DFT results

Q: What does RPBE give for LuGe2 (Cmcm) (remark: not checked against measurements)?
A: The G/A (ballistic) across (111) is 0.616 ×10¹⁵ S/m² and the orientation-averaged ballistic conductance per unit area is 0.571 ×10¹⁵ S/m².

Q: What does DFT-r2SCAN give for LaCu2Si2 (I4/mmm) (r2SCAN structure)?
A: The G/A (ballistic) across (001) is 0.505 ×10¹⁵ S/m², the G/A (ballistic) across (100) is 0.480 ×10¹⁵ S/m², the G/A (ballistic) across (110) is 0.453 ×10¹⁵ S/m², the G/A (ballistic) across (101) is 0.488 ×10¹⁵ S/m² and the G/A (ballistic) across (111) is 0.464 ×10¹⁵ S/m².

Task: estimate the DFT-PBEsol result for hexagonal Zr5Al4 (P63/mcm) (r2SCAN structure).
Answer: G/A (ballistic) across (0001) 0.519 ×10¹⁵ S/m², G/A (ballistic) across (10-10) 0.287 ×10¹⁵ S/m², G/A (ballistic) across (11-20) 0.287 ×10¹⁵ S/m² and G/A (ballistic) across (10-11) 0.475 ×10¹⁵ S/m²

Task: estimate the DFT-PBEsol result for Ti2InC (P63/mmc) (remark: not checked against measurements).
Answer: G/A (ballistic) across (0001) 0.155 ×10¹⁵ S/m², G/A (ballistic) across (10-10) 0.469 ×10¹⁵ S/m², G/A (ballistic) across (11-20) 0.441 ×10¹⁵ S/m², G/A (ballistic) across (10-11) 0.463 ×10¹⁵ S/m² and orientation-averaged ballistic conductance per unit area 0.381 ×10¹⁵ S/m²

Q: What does DFT-HSE06 give for Heusler Ni2ZrIn (r2SCAN structure)?
A: The G/A (ballistic) across (001) is 0.595 ×10¹⁵ S/m², the G/A (ballistic) across (110) is 0.645 ×10¹⁵ S/m² and the G/A (ballistic) across (111) is 0.682 ×10¹⁵ S/m².

Q: What does DFT-HSE06 give for orthorhombic Y2Ni3Si5 (Ibam) (r2SCAN structure, axes c < a < b)?
A: The G/A (ballistic) across (001) is 0.368 ×10¹⁵ S/m², the G/A (ballistic) across (100) is 0.247 ×10¹⁵ S/m², the G/A (ballistic) across (010) is 0.315 ×10¹⁵ S/m², the G/A (ballistic) across (110) is 0.281 ×10¹⁵ S/m², the G/A (ballistic) across (101) is 0.337 ×10¹⁵ S/m² and the G/A (ballistic) across (011) is 0.364 ×10¹⁵ S/m².

Task: estimate the DFT-HSE06 result for orthorhombic zirconium digermanide (Cmcm) (r2SCAN structure, axes c < a < b).
Answer: G/A (ballistic) across (001) 0.363 ×10¹⁵ S/m², G/A (ballistic) across (100) 0.341 ×10¹⁵ S/m², G/A (ballistic) across (010) 0.166 ×10¹⁵ S/m², G/A (ballistic) across (110) 0.334 ×10¹⁵ S/m², G/A (ballistic) across (101) 0.337 ×10¹⁵ S/m² and G/A (ballistic) across (011) 0.356 ×10¹⁵ S/m²

Q: What does DFT-PBEsol give for tetragonal BaPd2Sb2 (P4/nmm) (r2SCAN structure)?
A: The G/A (ballistic) across (001) is 0.171 ×10¹⁵ S/m², the G/A (ballistic) across (100) is 0.515 ×10¹⁵ S/m², the G/A (ballistic) across (110) is 0.517 ×10¹⁵ S/m², the G/A (ballistic) across (101) is 0.481 ×10¹⁵ S/m² and the G/A (ballistic) across (111) is 0.497 ×10¹⁵ S/m².